Computed values

HSE06 gives TiSi2C3 [P3m1] (at 10 GPa) a calculated band gap of 2.00 eV.